| compound | space group | system | theory | remark | principal ¹³⁹La hyperfine value (smallest in size) [MHz] | principal ¹³⁹La hyperfine value (middle in size) [MHz] | principal ¹³⁹La hyperfine value (largest in size) [MHz] |
|---|---|---|---|---|---|---|---|
| hexagonal La2O3 | #164 | point defect Al_La, charge -1, spin 1/2, about Cs symmetry, nucleus: La with 7 O at 2.34 to 2.77 Å, 4.09 Å from the atom with the most spin, mean of 2 alike | HSE06 | hardly checked against measurements for such a metal; the cell is far too small for this state; the orbital term is left out, and may be large; the isotropic part lacks core polarization | 12.4 | 12.9 | 13.3 |